Computed values

hybrid DFT (HSE06) run on c-In₂O₃, Zn replacing In, charge +1, spin 1, on the In site with 6 O at a mean 2.19 Å, about C2 symmetry, nucleus: In with 6 O at 2.13 to 2.29 Å, 4.79 Å from the atom with the most spin, mean of 2 alike (remark: a lower, rearranged state exists; the isotropic part lacks core polarization) finished: A_iso(¹¹⁵In) = -24.2 MHz, anisotropic ¹¹⁵In hyperfine interaction constant b (A∥ = a + 2b) = 0.75 MHz
r²SCAN on HSE06 geometries run on ZnGaInO₄ (P2/m), Se replacing O, Ga and Zn ordered in rows, charge +3, spin 1/2, on the O site with 1 Ga and 3 In at a mean 2.15 Å, about C1 symmetry, nucleus: In with 6 O at 2.14 to 2.22 Å, 4.19 Å from the atom with the most spin (remark: this charge is never the stable one; the isotropic part lacks core polarization) finished: A_iso(¹¹⁵In) = 51.8 MHz, anisotropic ¹¹⁵In hyperfine interaction constant b (A∥ = a + 2b) = 7.63 MHz